## MgIn12Sn3 [P4/mmm], neutral vacant In site (VIn) (site 1 of 5), simulation box of 32 atoms
r2SCAN+rVV10 results
average DOS within approximately ±0.4 eV of the Fermi level: 0.427 states/eV per atom

## DyTlSe2 [R-3m]
LDA+U results
total magnetic moment per atom: 1.20 Bohr magnetons per atom